Relaxed structures from a DFT study of these cases:
- an O vacancy with 2 N in place of 2 O beside it near the interface of amorphous Al2O3 on amorphous SiO2
- an O vacancy near the interface of amorphous Al2O3 on amorphous SiO2

They can include metastable forms and reference structures, such as a clean host or a free molecule. Learned potentials proposed many of the starting structures, and made any amorphous part.

A periodic cell (Al52N2O145Si35, charge +1, net moment 1 μB), relaxed in r2SCAN:
234
Lattice="11 0 0 0 11 0 0 0 24.3453" pbc="T T T"
Al 5.444 1.11 0.085
Al 2.454 2.864 0.106
O 0.888 2.063 0.216
O 3.936 8.998 0.245
Si 7.008 7.529 0.296
O 3.03 6.114 0.444
O 4.102 2.209 0.451
Si 8.771 5.28 0.465
Al 5.876 4.925 0.645
O 2.14 10.647 0.602
Al 0.431 0.431 0.808
Al 10.463 2.966 0.818
O 9.63 1.475 1.232
O 7.536 4.47 1.203
O 5.956 6.653 1.235
Al 9.811 7.835 1.166
O 8.043 8.413 1.238
Al 3.674 10.332 1.509
O 1.788 8.181 1.573
O 5.143 0.303 1.714
O 9.447 6.148 1.693
O 2.518 3.488 1.794
Al 2.341 6.527 1.965
O 5.322 4.164 2.112
Al 4.122 2.936 2.161
O 10.824 3.654 2.407
O 10.458 8.608 2.549
Al 8.501 1.375 2.568
O 0.48 10.981 2.552
Al 7.414 9.191 2.826
Al 1.181 9.331 2.815
O 7.499 10.94 2.801
O 1.146 5.627 2.898
Al 7.037 4.217 3.043
Al 10.247 5.263 3.032
Al 5.348 6.907 2.976
O 5.825 8.558 3.025
O 7.05 2.363 3.067
O 2.99 10.071 3.099
Al 1.466 3.799 3.181
Al 5.922 0.928 3.284
O 3.599 6.636 3.293
O 4.35 2.009 3.653
O 8.666 4.53 3.739
Al 0.219 0.995 3.938
O 9.544 1.583 3.992
O 6.188 5.66 3.975
O 1.492 2.167 4.056
O 8.39 8.547 4.122
Al 10.171 8.111 4.303
O 2.777 4.162 4.411
O 10.159 6.377 4.399
O 0.938 8.674 4.438
Al 3.81 10.428 4.611
O 5.513 10.914 4.737
Al 3.032 5.829 4.84
Al 3.084 2.439 4.999
O 0.113 0.021 5.427
Al 9.08 5.317 5.419
Al 9.389 2.568 5.45
O 10.717 3.722 5.53
O 3.542 8.931 5.484
O 2.937 0.646 5.589
Al 6.128 5.984 5.803
Al 7.753 8.268 5.771
O 7.864 6.482 5.92
Al 1.884 8.453 5.856
O 4.302 5.777 6.044
O 8.287 3.745 6.117
O 1.935 6.705 6.054
O 5.988 7.806 6.149
O 9.851 8.543 6.19
O 7.825 10.059 6.25
Al 6.323 0.03 6.368
Al 9.586 10.517 6.42
Al 1.502 0.24 6.515
O 9.39 1.349 6.732
O 6.41 1.67 6.768
O 3.384 3.085 6.791
Al 4.55 8.483 6.859
O 10.053 5.808 6.958
O 6.098 4.617 7.053
Al 7.084 3.166 7.221
Al 10.841 4.309 7.163
O 1.519 9.62 7.172
Al 4.385 4.496 7.449
O 5.351 9.951 7.457
O 1.136 1.563 7.613
Al 10.163 7.404 7.616
O 1.42 4.589 7.812
Al 2.096 6.354 7.841
Al 2.155 2.979 8.083
O 3.327 8.105 8.073
O 10.112 10.566 8.154
Al 10.415 1.401 8.264
O 10.185 3.203 8.425
O 3.5 5.646 8.631
O 8.843 8.121 8.632
N 0.713 7.373 8.687
Al 1.953 8.979 8.847
O 7.491 3.181 8.988
O 4.64 3.636 9.127
Al 5.97 9.645 9.083
O 7.462 10.522 9.227
O 8.611 5.538 9.252
Al 9.027 9.759 9.258
Al 7.794 6.992 9.5
Al 9.052 3.924 9.552
O 6.194 7.943 9.618
O 2.295 10.655 9.702
O 1.862 2.799 9.839
O 5.198 0.015 9.941
Al 6.142 3.64 9.983
O 10.888 1.104 10.133
Al 4.149 5.195 10.202
Al 0.612 7.112 10.547
Al 6.852 0.69 10.562
Al 1.587 1.193 10.592
O 5.929 5.303 10.6
O 2.01 8.194 10.645
O 8.464 1.488 10.68
Al 3.743 10.658 10.762
O 9.556 10.025 10.867
O 10.115 4.064 11.058
Si 9.685 0.578 11.177
O 6.037 2.342 11.237
Al 1.286 3.873 11.226
O 4.13 6.769 11.231
O 7.805 7.121 11.262
Al 5.967 7.05 11.387
N 3.201 4.161 11.509
O 10.329 7.638 11.492
O 2.932 0.847 11.798
O 1.164 5.67 11.798
Si 3.182 7.984 11.762
O 4.032 9.307 11.759
O 6.825 10.726 12
O 0.988 2.451 12.248
O 7.774 3.851 12.286
Si 9.034 7.287 12.331
Si 9.304 4.327 12.494
O 10.092 0.831 12.718
Si 6.534 2.919 12.724
O 9.268 5.828 13.004
O 5.998 7.739 13.002
Si 3.734 3.876 13.15
O 2.418 7.566 13.126
O 5.351 3.899 13.274
Si 3.292 0.924 13.429
Si 10.862 2.08 13.396
Si 1.732 6.128 13.375
Si 6.356 0.149 13.453
O 8.556 8.31 13.462
O 4.746 0.326 13.578
O 9.996 3.417 13.615
O 6.897 1.701 13.711
O 3.254 2.489 13.815
O 2.885 5.072 13.838
Si 7.027 8.404 14.055
O 2.238 0.064 14.278
O 0.598 6.197 14.491
O 6.784 9.979 14.46
O 0.343 1.677 14.858
O 6.989 7.603 15.443
Si 1.236 0.49 15.499
Si 0.089 6.325 16.049
O 0.339 10.27 15.998
O 9.82 5.364 16.334
O 10.633 7.844 16.351
O 2.088 1.091 16.708
O 1.298 5.879 17.006
Si 6.894 7.706 17.043
Si 10.822 9.241 17.142
O 5.482 7.057 17.46
O 7.078 9.281 17.491
O 8.274 1.044 17.557
Si 8.957 5.4 17.722
O 7.93 6.634 17.661
O 1.638 3.424 17.761
O 8.331 3.885 17.875
O 3.113 7.858 17.882
O 9.506 9.79 17.873
Si 1.959 1.892 18.099
Si 8.063 10.466 18.093
Si 1.937 4.957 18.17
O 3.524 5.306 18.208
Si 4.216 6.773 18.375
O 0.849 9.063 18.359
Si 8.145 2.398 18.521
O 3.367 1.8 18.891
O 9.918 5.875 18.939
Si 2.329 8.828 18.893
O 3.13 10.213 18.964
O 0.85 1.154 19.06
O 6.647 2.2 19.139
O 1.27 5.196 19.634
O 7.5 10.739 19.61
Si 3.516 0.496 19.85
O 9.199 2.298 19.777
O 4.585 7.012 19.944
Si 6.505 0.927 20.15
O 5.025 0.341 20.297
Si 10.816 5.585 20.256
O 2.302 8.127 20.35
Si 0.891 1.032 20.702
O 2.437 0.659 21.076
Si 9.862 2.917 21.135
O 9.926 4.503 21.06
Si 3.589 7.513 21.131
O 0.419 2.466 21.263
O 10.857 0.005 21.383
O 0.068 6.696 21.376
O 6.825 1.488 21.608
O 4.292 8.732 21.947
O 3.259 6.311 22.127
O 9.852 8.793 22.106
O 9.059 2.448 22.463
Si 0 7.744 22.584
Si 9.995 10.316 22.582
Si 7.864 1.41 22.819
O 8.523 10.936 22.802
O 1.455 8.403 22.869
O 2.508 4.049 23.24
Si 4.938 9.295 23.288
O 5.122 10.867 23.297
Si 3.439 5.347 23.411
O 5.008 4.912 23.546
O 6.303 8.473 23.591
O 7.895 6.358 23.924
O 10.707 10.317 24.044
O 10.505 7.263 24.051
O 7.035 1.741 24.173
O 9.816 4.265 24.223
Al 2.11 8.938 24.331

A periodic cell (Al52N2O145Si35, charge +1, net moment 1 μB), relaxed in r2SCAN:
234
Lattice="11 0 0 0 11 0 0 0 24.3453" pbc="T T T"
Al 2.384 8.507 0.018
Al 5.384 1.096 0.103
Al 2.497 2.967 0.128
O 2.912 6.405 0.244
Si 7.115 7.505 0.244
O 1.021 2.037 0.318
O 4.178 8.819 0.323
Si 8.902 5.258 0.448
O 4.087 2.236 0.485
O 2.342 10.399 0.538
Al 6.012 4.905 0.607
Al 0.818 0.304 0.691
Al 10.517 2.913 0.835
O 9.478 1.607 1.173
O 7.661 4.443 1.186
O 6.067 6.636 1.194
Al 9.856 7.842 1.194
O 8.101 8.412 1.211
Al 3.811 10.159 1.537
O 5.158 0.288 1.715
O 9.519 6.141 1.705
O 1.879 8.112 1.675
O 2.626 3.733 1.765
Al 2.396 6.446 1.958
O 5.434 4.189 2.086
Al 4.178 3.022 2.159
O 10.915 3.647 2.406
O 10.522 8.653 2.539
O 0.617 10.995 2.46
Al 8.517 1.385 2.553
Al 7.431 9.202 2.782
Al 1.265 9.325 2.818
O 7.523 10.944 2.778
O 1.19 5.644 2.947
Al 5.444 6.88 2.932
Al 7.131 4.207 3.03
Al 10.31 5.239 3.04
O 5.838 8.558 2.956
O 7.091 2.371 3.107
O 3.052 10.035 3.113
Al 5.942 0.955 3.244
Al 1.533 3.822 3.183
O 3.695 6.565 3.224
O 4.404 2.073 3.622
O 8.762 4.461 3.771
Al 0.314 1.002 3.859
O 9.623 1.546 3.947
O 1.592 2.174 3.986
O 6.318 5.669 3.955
O 8.414 8.492 4.04
Al 10.215 8.109 4.252
O 2.826 4.196 4.409
O 10.201 6.379 4.386
O 0.987 8.649 4.439
Al 3.863 10.419 4.613
O 5.555 10.912 4.649
Al 3.076 5.868 4.814
Al 3.154 2.474 4.984
O 0.261 0.021 5.373
Al 9.427 2.611 5.355
Al 9.187 5.32 5.445
O 10.79 3.723 5.502
O 3.561 8.897 5.477
O 3.041 0.684 5.561
Al 7.83 8.284 5.71
Al 6.225 5.991 5.785
Al 1.886 8.469 5.888
O 4.388 5.836 5.961
O 7.972 6.491 5.961
O 2.009 6.72 6.125
O 6.076 7.811 6.059
O 9.895 8.566 6.095
O 7.939 10.105 6.103
Al 6.448 0.084 6.219
O 8.384 3.79 6.164
Al 9.671 10.586 6.287
Al 1.621 0.298 6.499
O 9.519 1.38 6.628
O 6.521 1.731 6.574
O 3.388 3.143 6.734
Al 4.677 8.563 6.767
O 10.246 5.782 6.956
O 6.087 4.63 7.082
Al 7.12 3.198 7.183
Al 10.866 4.182 7.187
O 1.752 9.696 7.2
O 5.538 10.015 7.24
Al 4.329 4.614 7.354
Al 10.191 7.428 7.486
O 1.236 1.571 7.641
O 1.41 4.476 7.936
Al 1.826 6.223 7.877
O 10.035 10.565 8.054
Al 10.494 1.367 8.23
Al 2.365 2.941 8.24
O 10.126 3.121 8.421
O 3.916 8.613 8.409
O 3.435 5.84 8.535
N 0.724 7.615 8.533
O 8.845 8.017 8.534
Al 2.27 9.164 8.892
Al 5.638 9.457 8.945
O 7.394 3.052 8.979
O 4.33 3.634 9.034
O 8.472 5.424 9.004
Al 8.891 9.695 9.034
O 7.282 10.212 9.283
Al 7.764 6.893 9.415
Al 8.963 3.886 9.493
O 6.199 7.797 9.592
O 5.043 10.956 9.707
Al 5.929 3.56 9.836
O 1.832 2.709 9.946
O 2.407 10.705 9.898
O 10.897 0.955 10.099
Al 3.954 5.256 10.169
Al 0.152 8.062 10.279
Al 6.661 0.476 10.475
O 5.732 5.2 10.501
O 9.944 9.606 10.516
O 1.87 8.316 10.602
Al 1.646 1.114 10.729
O 8.389 0.829 10.825
O 5.948 2.235 11.047
O 10.022 3.914 10.975
Si 9.82 0.183 11.083
Al 3.997 10.661 11.063
O 4.005 6.816 11.152
O 7.795 6.819 11.19
Al 5.902 6.947 11.274
Al 1.202 3.71 11.378
O 10.354 7.148 11.44
N 3.085 4.21 11.553
Si 2.965 7.932 11.769
O 5.884 10.774 11.924
O 3.115 0.9 11.973
O 7.681 3.744 12.033
O 3.789 9.247 12.01
O 0.909 2.144 12.242
Si 9.017 6.948 12.28
Si 9.226 4.092 12.412
Si 6.457 2.822 12.523
O 0.883 5.009 12.491
O 10.242 0.317 12.633
O 6.022 7.673 12.872
O 2.12 7.355 12.996
O 9.162 5.543 13.079
O 5.304 3.768 13.155
Si 3.683 3.918 13.197
Si 10.736 1.718 13.328
O 8.595 8.118 13.301
O 9.704 2.942 13.411
Si 6.122 0.134 13.477
O 6.884 1.594 13.476
Si 3.255 0.989 13.626
Si 1.642 5.921 13.583
O 3.128 2.575 13.919
Si 7.075 8.324 13.901
O 3.05 5.161 14.01
O 4.668 0.413 14.123
O 6.915 9.94 14.17
O 2.132 0.101 14.352
O 0.635 6.215 14.783
O 0.075 1.472 14.863
O 7.016 7.65 15.355
Si 1.128 0.475 15.578
Si 10.991 6.399 16.242
O 0.385 10.207 16.178
O 9.775 5.357 16.477
O 10.389 7.887 16.466
O 1.941 1.258 16.703
Si 6.85 7.771 16.952
O 1.161 6.139 17.306
O 5.397 7.158 17.297
Si 10.712 9.24 17.285
O 7.046 9.353 17.393
O 8.159 1.126 17.607
O 1.654 3.611 17.716
O 7.825 6.695 17.659
Si 8.844 5.458 17.811
O 3.117 8.08 17.874
O 8.175 3.965 17.968
O 9.44 9.913 17.986
Si 1.885 2.072 18.086
Si 7.964 10.535 18.104
Si 1.869 5.099 18.301
O 3.442 5.505 18.325
Si 4.196 6.952 18.32
O 0.701 8.944 18.512
Si 8.015 2.466 18.589
O 3.297 1.911 18.866
Si 2.233 8.894 18.942
O 9.784 5.964 19.035
O 2.844 10.369 19.029
O 0.75 1.422 19.076
O 6.521 2.24 19.207
O 7.332 10.747 19.599
O 9.074 2.382 19.84
O 1.144 5.141 19.755
Si 3.372 0.632 19.864
O 4.696 7.214 19.855
Si 6.367 0.938 20.178
O 4.872 0.376 20.299
Si 10.704 5.645 20.331
O 2.344 8.133 20.363
Si 0.777 1.216 20.706
O 2.331 0.895 21.102
O 9.758 4.616 21.143
Si 3.677 7.555 21.074
Si 9.7 3.03 21.203
O 10.769 0.1 21.274
O 0.253 2.582 21.378
O 0.037 6.761 21.417
O 6.709 1.435 21.65
O 3.382 6.267 21.976
O 4.323 8.71 22.005
O 9.9 8.885 22.14
O 8.86 2.587 22.506
Si 0.034 7.825 22.613
Si 10.003 10.432 22.551
O 8.516 0.012 22.811
Si 7.772 1.443 22.851
O 1.52 8.389 22.905
O 2.491 4.145 23.26
Si 3.444 5.428 23.344
Si 5.055 9.241 23.311
O 5.136 10.815 23.344
O 6.454 8.438 23.494
O 4.976 4.964 23.623
O 7.995 6.311 23.899
O 10.783 10.511 23.951
O 10.539 7.321 24.074
O 6.932 1.788 24.188
O 9.996 4.282 24.232

A periodic cell (Al52N2O145Si35, charge +2), relaxed in r2SCAN:
234
Lattice="11 0 0 0 11 0 0 0 24.3453" pbc="T T T"
Al 2.368 8.51 0.012
Al 5.397 1.097 0.084
Al 2.499 2.952 0.129
O 1.016 2.031 0.321
O 2.914 6.391 0.254
Si 7.111 7.5 0.254
O 4.162 8.826 0.312
O 4.093 2.227 0.485
Si 8.906 5.257 0.463
O 2.317 10.399 0.542
Al 6.023 4.902 0.619
Al 0.787 0.304 0.703
Al 10.521 2.916 0.846
O 9.497 1.599 1.196
O 7.671 4.444 1.219
O 6.065 6.635 1.21
Al 9.866 7.838 1.179
O 8.107 8.402 1.216
Al 3.802 10.176 1.517
O 5.17 0.284 1.703
O 9.531 6.14 1.72
O 1.87 8.107 1.671
O 2.629 3.718 1.771
Al 2.401 6.448 1.96
O 5.44 4.186 2.101
Al 4.187 3.014 2.155
O 10.92 3.656 2.42
O 0.611 0.001 2.478
O 10.522 8.649 2.534
Al 8.525 1.381 2.568
Al 7.445 9.195 2.784
Al 1.266 9.33 2.806
O 7.531 10.94 2.785
Al 5.45 6.876 2.944
Al 7.136 4.202 3.047
O 1.208 5.648 2.98
O 5.858 8.548 2.988
O 7.097 2.365 3.122
Al 10.316 5.244 3.06
O 3.058 10.04 3.104
Al 5.948 0.947 3.235
Al 1.544 3.822 3.186
O 3.699 6.573 3.231
O 4.401 2.061 3.621
O 8.77 4.446 3.817
Al 0.31 1.008 3.873
O 9.619 1.554 3.974
O 1.581 2.186 4.015
O 6.321 5.664 3.982
O 8.425 8.501 4.059
Al 10.22 8.116 4.25
O 2.838 4.196 4.418
O 10.204 6.385 4.412
O 0.986 8.663 4.433
Al 3.866 10.429 4.602
O 5.561 10.915 4.652
Al 3.062 5.875 4.803
Al 3.158 2.476 4.984
O 0.26 0.032 5.394
Al 9.414 2.637 5.365
Al 9.196 5.331 5.475
O 3.563 8.91 5.48
O 3.049 0.69 5.571
O 10.773 3.748 5.557
Al 7.825 8.289 5.718
Al 6.218 6 5.802
Al 1.888 8.485 5.875
O 4.373 5.852 5.968
O 7.972 6.495 5.996
O 1.993 6.736 6.138
O 6.074 7.813 6.083
O 9.911 8.583 6.114
O 7.942 10.11 6.128
Al 6.446 0.089 6.217
O 8.38 3.81 6.219
Al 9.673 10.598 6.295
Al 1.627 0.307 6.505
O 9.517 1.399 6.649
O 6.508 1.735 6.594
O 3.38 3.161 6.751
Al 4.672 8.576 6.774
O 10.254 5.807 7.014
O 6.051 4.641 7.146
Al 7.092 3.206 7.191
Al 10.841 4.191 7.241
O 1.752 9.699 7.205
O 5.542 10.021 7.246
Al 4.283 4.653 7.354
Al 10.212 7.465 7.503
O 1.236 1.576 7.658
Al 1.793 6.24 7.88
O 1.391 4.487 7.992
O 10.037 10.574 8.075
Al 10.494 1.367 8.233
Al 2.369 2.951 8.255
O 3.919 8.634 8.433
O 10.121 3.117 8.499
O 3.405 5.887 8.548
N 0.737 7.649 8.584
O 8.865 8.017 8.57
Al 2.259 9.164 8.893
Al 5.633 9.473 8.947
O 7.347 3.065 8.998
Al 8.889 9.701 9.041
O 4.203 3.658 9.098
O 8.475 5.415 9.076
O 7.284 10.213 9.306
Al 7.773 6.902 9.43
Al 8.919 3.863 9.528
O 6.206 7.8 9.604
O 5.054 0.005 9.678
Al 5.851 3.59 9.803
O 1.774 2.689 9.948
O 2.421 10.713 9.894
O 10.898 0.94 10.144
Al 3.861 5.323 10.197
Al 0.139 8.079 10.322
Al 6.666 0.511 10.447
O 5.638 5.204 10.534
O 9.913 9.603 10.553
Al 1.643 1.09 10.726
O 1.836 8.362 10.699
O 8.39 0.877 10.823
O 5.913 2.261 11.012
Al 4.015 10.736 11.038
Si 9.798 0.184 11.11
O 10.081 3.949 11.063
O 7.794 6.802 11.212
O 3.979 6.878 11.17
Al 0.988 3.626 11.256
Al 5.886 6.969 11.268
O 10.386 7.116 11.495
N 2.806 4.386 11.714
Si 2.995 8.029 11.803
O 5.88 10.842 11.906
O 3.092 0.955 11.964
O 7.652 3.762 12.007
O 3.832 9.333 11.998
O 1.512 5.163 12.192
O 0.851 2.192 12.303
Si 9.013 6.953 12.299
Si 6.398 2.845 12.479
Si 9.167 4.083 12.471
O 10.199 0.321 12.666
O 6.009 7.717 12.848
O 5.204 3.799 13.037
O 9.181 5.54 13.105
O 2.279 7.505 13.156
Si 3.612 3.941 13.28
O 8.587 8.129 13.303
Si 10.689 1.709 13.382
Si 6.098 0.172 13.468
O 6.823 1.659 13.476
O 9.647 2.936 13.46
Si 3.221 1.001 13.625
Si 1.842 6.061 13.668
Si 7.059 8.359 13.888
O 3.087 2.585 13.969
O 4.638 0.429 14.109
O 6.911 9.98 14.14
O 3.104 5.184 14.188
O 2.084 0.107 14.31
O 0.568 6.105 14.601
O 0.04 1.462 14.908
O 6.977 7.667 15.323
Si 1.113 0.447 15.582
Si 10.997 6.322 16.137
O 0.396 10.153 16.144
O 9.78 5.297 16.394
O 10.45 7.823 16.364
O 1.953 1.209 16.694
Si 6.852 7.751 16.93
O 1.236 6.032 17.103
Si 10.733 9.162 17.238
O 5.414 7.127 17.295
O 7.048 9.326 17.375
O 8.21 1.075 17.574
O 7.851 6.656 17.569
O 1.659 3.556 17.706
Si 8.86 5.416 17.747
O 8.205 3.921 17.919
O 3.126 8.032 17.869
O 9.45 9.82 17.928
Si 1.902 2.021 18.086
Si 7.995 10.49 18.08
Si 1.898 5.065 18.218
O 3.47 5.459 18.258
Si 4.21 6.91 18.314
O 0.712 8.852 18.466
Si 8.049 2.421 18.552
O 3.322 1.865 18.844
O 9.813 5.955 18.945
Si 2.239 8.851 18.932
O 2.826 10.335 19.01
O 0.772 1.371 19.076
O 6.553 2.189 19.157
O 7.381 10.71 19.579
O 1.169 5.209 19.658
Si 3.396 0.586 19.845
O 9.108 2.348 19.8
O 4.692 7.159 19.852
Si 6.394 0.895 20.14
O 4.904 0.309 20.24
Si 10.722 5.657 20.262
O 2.353 8.112 20.361
Si 0.811 1.186 20.713
O 2.371 0.871 21.092
O 9.795 4.601 21.055
Si 3.683 7.528 21.074
Si 9.726 3.017 21.157
O 10.818 0.073 21.308
O 0.276 2.563 21.355
O 0.022 6.765 21.368
O 6.713 1.41 21.612
O 3.383 6.251 21.987
O 4.336 8.691 21.992
O 9.886 8.872 22.144
O 8.858 2.604 22.453
Si 0.02 7.8 22.594
Si 10.009 10.415 22.564
O 8.534 0.029 22.795
Si 7.779 1.455 22.811
O 1.504 8.366 22.901
O 2.494 4.133 23.266
Si 5.052 9.236 23.303
O 5.129 10.811 23.334
Si 3.449 5.414 23.356
O 6.45 8.437 23.508
O 4.981 4.953 23.64
O 7.981 6.295 23.915
O 10.758 10.47 23.985
O 6.937 1.802 24.149
O 10.521 7.281 24.053
O 9.987 4.272 24.237

A periodic cell (Al52N2O145Si35, charge +2), relaxed in r2SCAN:
234
Lattice="11 0 0 0 11 0 0 0 24.3453" pbc="T T T"
Al 5.361 1.074 0.112
Al 2.34 8.445 0.057
Al 2.437 2.929 0.166
O 0.952 1.996 0.325
O 2.831 6.389 0.283
Si 7.039 7.493 0.278
O 4.126 8.8 0.336
Si 8.798 5.223 0.446
O 4.047 2.212 0.496
Al 5.9 4.901 0.626
O 2.284 10.356 0.557
Al 0.768 0.259 0.696
Al 10.442 2.874 0.819
O 9.383 1.585 1.192
O 7.552 4.421 1.183
O 5.978 6.626 1.223
Al 9.787 7.816 1.218
O 8.027 8.377 1.268
Al 3.756 10.144 1.556
O 5.111 0.275 1.74
O 9.463 6.103 1.674
O 1.814 8.071 1.717
O 2.552 3.656 1.822
Al 2.326 6.405 2.007
O 5.338 4.165 2.109
Al 4.115 2.957 2.19
O 10.837 3.601 2.397
O 0.532 10.947 2.458
Al 8.43 1.363 2.585
O 10.443 8.611 2.579
Al 7.366 9.174 2.849
Al 1.187 9.287 2.844
O 7.442 10.921 2.835
Al 7.023 4.187 3.032
Al 10.25 5.213 3.006
O 1.105 5.569 2.953
Al 5.361 6.868 2.964
O 5.762 8.543 3.012
O 7.008 2.353 3.136
O 2.997 10.015 3.134
Al 1.446 3.739 3.244
Al 5.881 0.911 3.314
O 3.622 6.496 3.275
O 4.346 2.017 3.666
O 8.668 4.501 3.718
Al 0.229 0.936 3.869
O 9.552 1.528 3.951
O 1.544 2.073 3.98
O 6.231 5.656 3.982
O 8.343 8.527 4.139
O 10.088 6.375 4.327
Al 10.137 8.122 4.338
O 2.733 4.108 4.488
O 0.912 8.649 4.477
Al 3.798 10.379 4.65
O 5.484 10.92 4.784
Al 3.053 5.772 4.879
Al 3.099 2.38 5.015
Al 9.424 2.531 5.395
O 10.814 3.614 5.393
Al 9.056 5.32 5.388
O 0.098 10.998 5.397
O 3.535 8.88 5.511
O 2.919 0.604 5.61
Al 6.148 5.988 5.82
Al 7.798 8.279 5.835
Al 1.868 8.402 5.887
O 7.885 6.472 5.972
O 8.362 3.735 6.099
O 4.333 5.743 6.063
O 1.955 6.655 6.05
O 6.009 7.798 6.2
O 9.781 8.491 6.212
O 7.815 10.083 6.267
Al 6.312 0.037 6.407
Al 9.579 10.508 6.428
Al 1.469 0.199 6.518
O 9.395 1.364 6.712
O 3.481 3.01 6.813
O 10.195 5.754 6.77
O 6.46 1.669 6.854
Al 4.548 8.457 6.889
Al 10.97 4.255 7.002
O 6.15 4.595 7.021
Al 7.159 3.175 7.24
O 1.493 9.583 7.186
Al 4.45 4.447 7.467
O 5.322 9.948 7.485
O 1.139 1.561 7.587
O 1.512 4.536 7.72
Al 10.02 7.198 7.746
Al 2.128 6.318 7.85
Al 2.208 2.931 8.051
O 3.283 8.031 8.059
O 10.126 10.626 8.146
Al 10.412 1.461 8.245
O 10.244 3.287 8.342
O 8.788 8.258 8.594
O 3.528 5.576 8.662
N 0.676 7.276 8.699
O 8.844 5.844 8.918
Al 1.908 8.923 8.855
O 7.614 3.365 8.996
O 4.813 3.648 9.149
Al 5.958 9.682 9.109
Al 9.029 9.85 9.253
O 7.439 10.569 9.262
Al 9.148 4.189 9.383
Al 7.793 7.107 9.469
O 6.187 7.981 9.641
O 2.252 10.607 9.711
O 1.993 2.764 9.813
O 5.163 0.02 9.989
O 10.86 1.194 10.102
Al 6.279 3.641 10.079
Al 4.287 5.198 10.206
Al 6.82 0.665 10.646
Al 1.564 1.177 10.573
O 6.081 5.35 10.585
Al 0.635 7.034 10.556
O 2.05 8.105 10.616
O 8.408 1.471 10.743
Al 3.699 10.619 10.781
O 9.606 10.065 10.855
O 9.842 4.26 10.988
Si 9.685 0.625 11.174
Al 1.639 3.855 11.223
O 4.215 6.756 11.228
O 7.892 7.149 11.219
O 6.055 2.352 11.321
Al 6.042 7.069 11.405
N 3.439 4.159 11.543
O 10.424 7.633 11.559
O 2.869 0.791 11.815
O 1.214 5.58 11.772
Si 3.211 7.93 11.752
O 4.023 9.274 11.776
O 6.79 10.663 12.05
O 1.012 2.519 12.161
Si 9.081 7.334 12.347
O 7.713 3.878 12.465
Si 9.23 4.405 12.489
O 10.158 0.889 12.691
Si 6.53 2.885 12.847
O 6.067 7.707 13.024
O 9.209 5.892 13.066
O 2.444 7.489 13.103
Si 3.781 3.847 13.211
Si 10.903 2.168 13.339
Si 3.259 0.883 13.439
Si 1.724 6.076 13.38
O 8.589 8.401 13.429
Si 6.324 0.101 13.501
O 10.054 3.507 13.532
O 5.369 3.844 13.464
O 4.715 0.293 13.589
O 6.894 1.63 13.782
O 3.222 2.453 13.798
O 2.847 5.003 13.872
Si 7.08 8.399 14.075
O 2.207 0.041 14.306
O 0.583 6.199 14.483
O 6.748 9.942 14.519
O 0.387 1.769 14.803
Si 1.202 0.55 15.49
O 7.112 7.58 15.451
Si 0.046 6.382 16.032
O 0.257 10.376 16.013
O 9.775 5.43 16.341
O 10.597 7.915 16.287
O 2.06 1.153 16.696
O 1.245 5.976 17.021
Si 6.891 7.721 17.037
Si 10.774 9.292 17.12
O 5.443 7.099 17.37
O 7.041 9.301 17.483
O 8.238 1.068 17.565
O 1.613 3.508 17.71
Si 8.925 5.432 17.738
O 7.874 6.649 17.736
O 8.309 3.911 17.877
O 3.102 7.937 17.851
O 9.462 9.807 17.884
Si 1.925 1.98 18.067
Si 8.02 10.487 18.091
Si 1.901 5.031 18.156
O 3.487 5.379 18.184
Si 4.198 6.837 18.321
O 0.806 9.076 18.329
Si 8.107 2.427 18.521
O 3.321 1.879 18.883
O 9.898 5.903 18.948
Si 2.293 8.884 18.863
O 3.045 10.296 18.92
O 0.791 1.281 19.028
O 6.604 2.225 19.133
O 1.25 5.235 19.637
O 7.437 10.756 19.602
Si 3.45 0.56 19.822
O 9.145 2.337 19.79
O 4.59 7.082 19.887
Si 6.44 0.944 20.132
O 4.955 0.365 20.271
Si 10.796 5.624 20.264
O 2.302 8.19 20.33
Si 0.823 1.089 20.657
O 2.364 0.715 21.043
O 9.904 4.544 21.071
Si 3.582 7.53 21.08
O 10.764 0.025 21.244
Si 9.787 2.961 21.152
O 0.331 2.471 21.328
O 0.045 6.73 21.394
O 6.738 1.496 21.599
O 3.227 6.269 22.008
O 4.286 8.662 22.007
O 9.874 8.844 22.113
O 8.932 2.527 22.458
Si 9.97 10.397 22.522
Si 0.008 7.783 22.605
Si 7.781 1.437 22.813
O 8.481 10.98 22.753
O 1.482 8.357 22.929
O 2.397 4.126 23.314
Si 4.997 9.223 23.315
O 5.082 10.8 23.347
Si 3.343 5.416 23.365
O 6.404 8.44 23.527
O 4.882 4.97 23.628
O 7.91 6.301 23.915
O 10.724 10.497 23.934
O 6.917 1.758 24.144
O 10.462 7.333 24.066
O 9.886 4.237 24.227
